Simulation summary

- RbFeO2 (space group P212121): r2SCAN calculated energy gap 2.77 eV
- Ba2CeSbO6 (space group C2/m): HSE06 calculated energy gap 3.21 eV
- Cs2Sn2Se2S3 (space group R3): r²SCAN+rVV10 heat of formation -0.88 eV atom⁻¹
- Ru2SiP (space group Pmn21): r2SCAN net spin moment 0.00 μB/atom
- Ba(BF4)2 (space group C2/m): r2SCAN theoretical density 3.72 g cm⁻³, atomisation energy per atom 5.45 eV atom⁻¹
- RbAg3Te2 (space group P-1): r²SCAN+rVV10 bulk modulus B 31 GPa
- NaP2N4H (space group P1): HSE06 calculated energy gap 6.24 eV
- YFe6Ge6 (space group P6/mmm): r2SCAN heat of formation -0.21 eV atom⁻¹
- TlVS3 (space group P63mc): r²SCAN+rVV10 net spin moment 0.00 μB/atom
- LaBiIrO6 (space group P21): r2SCAN theoretical density 8.03 g cm⁻³, energy relative to the most stable decomposition products 18 meV atom⁻¹, atomisation energy per atom 5.13 eV atom⁻¹
- Ba3CaNd2Zn12 (space group Imm2): a learned potential, harmonic, on a structure that the potential relaxed and DFT didn't MLIP-predicted lowest ω_opt(Γ) (< 0 if imaginary) 38 1/cm, MLIP highest zone-center phonon frequency without the non-analytical correction 176 1/cm, lowest phonon frequency at cell-doubling wavevectors from a machine-learning potential (negative if imaginary) 19 1/cm, largest imaginary phonon frequency from a machine-learning potential (given as negative, 0 if none) 0 1/cm, upper limit of the phonon spectrum predicted by an ML potential 178 1/cm, average phonon frequency from a machine-learning interatomic potential 107 1/cm
- Gd2CO (space group R-3m): r2SCAN theoretical density 8.89 g cm⁻³, energy relative to the most stable decomposition products -46 meV atom⁻¹, atomisation energy per atom 6.43 eV atom⁻¹, N(E_F) 0.07 per eV per atom